First-principles data

According to DFT (r2SCAN), a Ti₈ZnSb₂(110) slab (space group C2/m) (thickness t = 7.8 Å) has a work function of 3.76 eV. According to hybrid DFT (HSE06), a Ca₆ZnAl(100) slab (space group I4/mmm) (thickness t = 5.3 Å) has a work function of 2.96 eV. According to r2SCAN+D3(BJ), Si substituting for Bi in Ba2LuBiO6 (space group C2/m) (1 in 4) has a net spin moment of the cell of 1 μB and a largest spin moment on one atom of 0.203 μB. At the DFT (r2SCAN) level, a BiInO₃(11-20) slab (space group R3c) (thickness t = 11.7 Å) shows a theoretical smallest direct gap of 2.786 eV. According to mTASK, KTbS2 (space group R-3m) has a largest spin moment on one atom of 5.792 μB. According to DFT (r2SCAN), a CoAgCu₂(11-20) slab (space group R3m) (thickness t = 7.8 Å) has a mean distance to the nearest neighbour of 2.456 Å, a distance between the film's outermost nuclei of 7.238 Å and a shortest distance between two atoms of 2.301 Å. According to DFT-PBEsol, an YMnAu₄(110) slab (space group P4/mmm) (thickness t = 10.0 Å) has a work function of 4.14 eV. According to HISS, a NbWMo₂(010) slab (space group Immm) (thickness t = 9.0 Å) has a work function of 4.68 eV. According to vdW-DF3-opt2, a film, in (110) orientation, of Ta₂NbRu₂Cu (~8 Å thick, outermost Ru replaced by Ir) has a density of states within about 0.2 eV of the Fermi level of 0.763 states/eV per atom. According to DFT (LDA), SrMgZn (space group P-6m2) has a theoretical band gap of 0.00 eV. At the DFT-PBEsol level, a scheelite-type PrAsO₄(001) slab (thickness t = 5.7 Å) shows a surface energy of 0.73 J/m². At the DFT (r2SCAN) level, a CrWCN(11-20) slab (space group P3m1) (thickness t = 4.2 Å) shows a net moment of 0.30 μB per atom. At the DFT (r2SCAN) level, the (10-10) surface of NbAu2 (space group P6/mmm) (12.0 Å film) shows a work function of 5.32 eV. According to hybrid DFT (HSE06), a LaMnFeSi₂(100) slab (space group I-4m2) (thickness t = 4.0 Å) has a net moment of 1.33 μB per atom. According to DFT (r2SCAN), Rh substituting for Ge in A15 Nb3Ge (space group Pm-3n) (25% Rh) has a density of states within about 0.4 eV of the Fermi level of 0.918 states/eV per atom. At the DFT (r2SCAN) level, Zn substituting for Ga (site 2 of 8) in Ga8PAs7 (space group Cm) (1 in 16) shows a substitution energy of 0.79 eV.